Calculated properties

RbNaAl2Te4 (space group P4/mcc) by HSE06 -> computed band gap 2.2 eV
Gd$_3$AlTa$_4$O$_{12}$ (space group Pm, No. 6) by HSE06 -> computed band gap 1.8 eV
ErHg$_2$In (space group Fm$\bar{3}$m, No. 225) by LDA (remark: 4f levels left out) -> computed band gap 0.0 eV
HfSnO$_3$ (space group R3m, No. 160) by HSE06 -> computed band gap 3.7 eV